zinc-blende GaAs [F-43m], Si on Ga's site next to a vacancy of As, charge +1, spin 1/2, about Cs symmetry, nucleus: As with 4 Ga at 2.45 to 2.46 Å, 6.18 Å from the atom with the most spin, mean of 2 alike; HSE (remark: this charge is never the stable one; the isotropic part lacks core polarization; in a test radical the isotropic part was over 25% off the all-electron value); ⁷⁵As hyperfine principal component A_1 (ordered by increasing magnitude): 21.2 MHz; ⁷⁵As A-tensor principal value (second largest in magnitude): 22.0 MHz; ⁷⁵As principal hyperfine coupling constant of largest magnitude: 38.4 MHz